First-principles data

monoclinic O2Zr, Zr-site Hg (HgZr), charge -1, spin 1/2, about C1 symmetry, nucleus: Hg with 6 O at 2.12 to 2.43 Å, part of the defect, 2.2 Å from the atom with the most spin; r2SCAN on HSE06 geometries (remark: this charge is never the stable one; the isotropic part lacks core polarization); isotropic ¹⁹⁹Hg hyperfine coupling a -1386 MHz; axial ¹⁹⁹Hg hyperfine coupling b (A∥ = a + 2b) -116 MHz
wurtzite AlN, Al-site Hg (HgAl), charge 0, spin 1/2, about C3v symmetry, nucleus: Hg with 4 N at 2.16 to 2.27 Å, part of the defect, 2.27 Å from the atom with the most spin; r2SCAN on HSE06 geometries (remark: the isotropic part lacks core polarization); isotropic ¹⁹⁹Hg hyperfine coupling a -964 MHz; axial ¹⁹⁹Hg hyperfine coupling b (A∥ = a + 2b) 123 MHz
bixbyite In2O3 [Ia-3, no. 206], In-site Hg (HgIn), charge 0, spin 1/2, on the In site with 6 O at a mean 2.19 Å, about C2 symmetry, nucleus: Hg with 4 O at 2.13 to 2.25 Å, part of the defect, 2.13 Å from the atom with the most spin; r2SCAN on HSE06 geometries (remark: the isotropic part lacks core polarization); isotropic ¹⁹⁹Hg hyperfine coupling a -1862 MHz; axial ¹⁹⁹Hg hyperfine coupling b (A∥ = a + 2b) -128 MHz
wurtzite GaN [P63mc], Hg on Ga's site, charge +1, spin 1, about Cs symmetry, nucleus: Hg with 4 N at 2.12 to 2.29 Å, part of the defect, 2.28 Å from the atom with the most spin; PBEsol on HSE06 geometries (remark: the isotropic part lacks core polarization); isotropic ¹⁹⁹Hg hyperfine coupling a -364 MHz; axial ¹⁹⁹Hg hyperfine coupling b (A∥ = a + 2b) -23.0 MHz